DFT results

formula  case  functional  remark  log₁₀ of the uptake-rate ratio of TiN(100) to SiO2 at 250 °C  log₁₀ of the uptake-rate ratio of TiN(100) to SiO2 at 350 °C
bare TiN(100) vs. a-SiO2, σ(OH) = 4.1 nm⁻²  initial uptake of (2,4-dimethylpentadienyl)(ethylcyclopentadienyl)ruthenium after the inhibitor pyridine (100 Pa; a layer with a one-molecule gap in each cell wherever it stays), precursor pressure of 10 Pa  transition-state theory on r2SCAN+rVV10 (no better than guessing on published processes)  this method missed its lab check on sticking probabilities; first steps on ideal surfaces, not a film's selectivity; one patch of a glass that a learned potential made; the slab has a lower form; this approach missed its lab check on selectivity; uptake on SiO2 is rough; uptake on TiN(100) may be too low  -52.0  -44.6